Y3Rh4Zn4 (Immm) / DFT-r2SCAN / number of electrons in occupied 4d states per Y atom 2.1 / band center ε_4d − E_F of occupied Y states -2.62 eV / number of electrons in occupied 4d states per Rh atom 8.7 / band center ε_4d − E_F of occupied Rh states -2.32 eV / number of electrons in occupied 3d states per Zn atom 9.9 / band center ε_3d − E_F of occupied Zn states -7.32 eV
C12H4O2S5 (P-1) / r2SCAN+rVV10 / number of electrons in occupied 2p states per C atom 2.7 / C 2p-band center vs. VBM (occupied states) -5.77 eV / number of electrons in occupied 1s states per H atom 0.7 / H 1s-band center vs. VBM (occupied states) -7.41 eV / number of electrons in occupied 2p states per O atom 4.7 / O 2p-band center vs. VBM (occupied states) -4.96 eV
Np2CrNa3N6 (#12) / DFT-r2SCAN / number of electrons in occupied 3d states per Cr atom 4.4 / Cr 3d-band center vs. VBM (occupied states) -2.03 eV / number of electrons in occupied 6d states per Np atom 1.8 / Np 6d-band center vs. VBM (occupied states) -3.55 eV / number of electrons in occupied 5f states per Np atom 3.8 / Np 5f-band center vs. VBM (occupied states) -1.48 eV
Ba3SrZn2W2O12 (R3m) / DFT-r2SCAN / number of electrons in occupied 2p states per O atom 5.1 / O 2p-band center vs. VBM (occupied states) -2.08 eV
Ca6Cu3Ge5 (Cm) / DFT-r2SCAN / number of electrons in occupied 3d states per Cu atom 9.8 / band center ε_3d − E_F of occupied Cu states -2.87 eV / number of electrons in occupied 4s states per Ge atom 1.6 / band center ε_4s − E_F of occupied Ge states -8.33 eV / number of electrons in occupied 4p states per Ge atom 3.7 / band center ε_4p − E_F of occupied Ge states -2.21 eV
ZrCrSbO6 (#102) / r2SCAN+U / number of electrons in occupied 3d states per Cr atom 4.0 / Cr 3d-band center vs. VBM (occupied states) -2.01 eV / number of electrons in occupied 4d states per Zr atom 1.7 / Zr 4d-band center vs. VBM (occupied states) -3.89 eV / number of electrons in occupied 5s states per Sb atom 0.7 / Sb 5s-band center vs. VBM (occupied states) -8.55 eV
PuNaFr2At6 (#225) / r2SCAN+rVV10 / number of electrons in occupied 6d states per Pu atom 2.1 / Pu 6d-band center vs. VBM (occupied states) -3.62 eV / number of electrons in occupied 5f states per Pu atom 5.3 / Pu 5f-band center vs. VBM (occupied states) -1.03 eV / number of electrons in occupied 6p states per At atom 5.4 / At 6p-band center vs. VBM (occupied states) -1.83 eV
LaCa2Sr3Te6 (#12) / r2SCAN+rVV10 / number of electrons in occupied 5d states per La atom 2.1 / number of electrons in occupied 4f states per La atom 0.2 / band center ε_4f − E_F of occupied La states -2.98 eV / number of electrons in occupied 5s states per Te atom 1.8 / band center ε_5s − E_F of occupied Te states -12.10 eV / number of electrons in occupied 5p states per Te atom 5.2